{"formula": "(010) CoSb2-type IrN2 surface", "case": "4.9 Å thick", "xc": "DFT (LDA)", "remark": "doubtful: it includes the strain energy of another functional's geometry", "surface formation energy [J m-2]": 1.85}
{"formula": "VSnO2 (vanadium tin oxide)", "sg": "R-3m", "case": "(11-20)-oriented surface, 4.6 Å thick", "xc": "DFT-HSE06", "remark": "doubtful: it includes the strain energy of another functional's geometry", "surface formation energy [J m-2]": 1.10}
{"formula": "ScTiO (scandium titanium oxide)", "sg": "P4/nmm", "case": "(110)-oriented surface, 8.9 Å thick", "xc": "DFT-r2SCAN", "surface formation energy [J m-2]": 1.50}
{"formula": "(100) CaGeO3 perovskite surface", "sg": "Pnma", "case": "10.6 Å thick", "xc": "DFT-PBEsol", "surface formation energy [J m-2]": 1.22}
{"formula": "YS2", "sg": "C2/m", "case": "(010) surface, 8.5 Å film", "xc": "DFT-PBEsol", "surface formation energy [J m-2]": 0.75}
{"formula": "(10-10) intermetallic Mg3Y4Bi surface", "sg": "R-3m", "case": "7.7 Å thick", "xc": "WC", "remark": "doubtful: it includes the strain energy of another functional's geometry", "surface formation energy [J m-2]": 1.16}
{"formula": "(10-11) intermetallic Au4Zn surface", "sg": "R-3m", "case": "10.0 Å thick", "xc": "MACE-MPA-0 (machine-learned potential)", "surface formation energy [J m-2]": 0.67}
{"formula": "(11-20) intermetallic CoNiCu2 surface", "sg": "P-6m2", "case": "6.2 Å thick", "xc": "DFT-HSE06", "remark": "doubtful: it includes the strain energy of another functional's geometry", "surface formation energy [J m-2]": 1.42}
{"formula": "ZrNb3Al2C2 (zirconium niobium aluminum carbide)", "sg": "P3m1", "case": "(11-20)-oriented surface, 6.3 Å thick", "xc": "DFT-HSE06", "remark": "doubtful: it includes the strain energy of another functional's geometry", "surface formation energy [J m-2]": 2.57}
{"formula": "(110) intermetallic MgIr8 surface", "sg": "I4/mmm", "case": "11.5 Å thick", "xc": "SevenNet-0 (machine-learned potential)", "surface formation energy [J m-2]": 2.71}
{"formula": "CdSn4Te5 (cadmium tin telluride)", "sg": "I4/m", "case": "(100)-oriented surface, 19.7 Å thick", "xc": "DFT-HSE06", "remark": "doubtful: it includes the strain energy of another functional's geometry", "surface formation energy [J m-2]": 0.20}
{"formula": "CdVO3 (cadmium vanadium oxide)", "sg": "Pnma", "case": "(100)-oriented surface, 14.3 Å thick", "xc": "r²SCAN+D3(BJ)", "surface formation energy [J m-2]": 0.96}
{"formula": "BeCdSe2 (beryllium cadmium selenide)", "sg": "Pna21", "case": "(100)-oriented surface, 13.5 Å thick", "xc": "DFT-r2SCAN", "surface formation energy [J m-2]": 0.38}
{"formula": "(11-20) intermetallic AgCuZn2 surface", "sg": "R-3m", "case": "5.5 Å thick", "xc": "vdW-DF-C09", "remark": "doubtful: it includes the strain energy of another functional's geometry", "surface formation energy [J m-2]": 1.69}
{"formula": "(100) intermetallic BaMgAu2Ga surface", "sg": "I-4m2", "case": "6.6 Å thick", "xc": "DFT-HSE06", "remark": "doubtful: it includes the strain energy of another functional's geometry", "surface formation energy [J m-2]": 0.72}
{"formula": "(10-10) intermetallic Sc3Au2CuZn3 surface", "sg": "P-62m", "case": "12.2 Å thick", "xc": "r²SCAN+SOC", "remark": "doubtful: it includes the strain energy of another functional's geometry", "surface formation energy [J m-2]": 1.63}
{"formula": "YScTe3 (yttrium scandium telluride)", "sg": "P21/m", "case": "(010)-oriented surface, 8.4 Å thick", "xc": "r²SCAN+rVV10+SOC", "remark": "doubtful: it includes the strain energy of another functional's geometry", "surface formation energy [J m-2]": 0.67}
{"formula": "(010) intermetallic NbRh surface", "sg": "P21/m", "case": "6.8 Å thick", "xc": "DFT-PBEsol", "surface formation energy [J m-2]": 2.54}
{"formula": "Ba2IrO4 (barium iridium oxide)", "sg": "I4/mmm", "case": "(001)-oriented surface, 6.6 Å thick", "xc": "MACE-MPA-0 (machine-learned potential)", "surface formation energy [J m-2]": 0.45}
{"formula": "(110) inverse Heusler Fe2CoAl surface", "case": "9.9 Å thick", "xc": "optB88-vdW", "remark": "doubtful: it includes the strain energy of another functional's geometry", "surface formation energy [J m-2]": 2.49}
{"formula": "(010) HgZn3STe3 surface", "sg": "Amm2", "case": "8.5 Å thick", "xc": "r²SCAN+rVV10", "surface formation energy [J m-2]": 0.45}
{"formula": "La2SnO (lanthanum tin oxide)", "sg": "P4/nmm", "case": "(001)-oriented surface, 9.2 Å thick", "xc": "DFT-r2SCAN", "surface formation energy [J m-2]": 0.49}
{"formula": "(101) intermetallic AuAl surface", "sg": "I4/mcm", "case": "10.5 Å thick", "xc": "PBEsol+D3(BJ)", "remark": "doubtful: it includes the strain energy of another functional's geometry", "surface formation energy [J m-2]": 1.53}
{"formula": "(010) In2Al2AsSb3 surface", "sg": "P1", "case": "11.0 Å thick", "xc": "r²SCAN+SOC", "remark": "doubtful: it includes the strain energy of another functional's geometry", "surface formation energy [J m-2]": 0.52}
{"formula": "AgF2 (silver fluoride)", "sg": "Pbcn", "case": "(010)-oriented surface, 5.3 Å thick", "xc": "DFT-HSE06", "remark": "doubtful: it includes the strain energy of another functional's geometry", "surface formation energy [J m-2]": 0.66}
{"formula": "(100) intermetallic Ir3RhAl4 surface", "sg": "I4/mmm", "case": "8.4 Å thick", "xc": "DFT-HSE06", "remark": "doubtful: it includes the strain energy of another functional's geometry", "surface formation energy [J m-2]": 2.19}
{"formula": "Ru3PtAl4", "sg": "R-3m", "case": "(11-20) surface, 10.5 Å film", "xc": "DFT-r2SCAN", "surface formation energy [J m-2]": 2.41}
{"formula": "(11-20) hcp Ni surface", "case": "3.7 Å thick", "experiment": "Ni (Fm-3m): mean surface energy = 2.28 J/m² (crystal-vapor)", "xc": "MACE-MPA-0 (machine-learned potential)", "surface formation energy [J m-2]": 2.34}
{"formula": "(010) wurtzite-derived ZnTiN2 surface", "case": "13.0 Å thick", "xc": "DFT (LDA)", "remark": "doubtful: it includes the strain energy of another functional's geometry", "surface formation energy [J m-2]": 1.90}
{"formula": "(110) intermetallic CaLaIrCu surface", "sg": "Amm2", "case": "8.6 Å thick", "xc": "DFT-r2SCAN", "surface formation energy [J m-2]": 0.89}
{"formula": "FeCo3Ge", "sg": "Cmcm", "case": "(001) surface, 4.0 Å film", "xc": "optB88-vdW", "remark": "doubtful: it includes the strain energy of another functional's geometry", "surface formation energy [J m-2]": 2.09}
{"formula": "(010) intermetallic Pt2NiCuAl6 surface", "sg": "Cm", "case": "8.3 Å thick", "xc": "DFT-HSE06", "remark": "doubtful: it includes the strain energy of another functional's geometry", "surface formation energy [J m-2]": 1.54}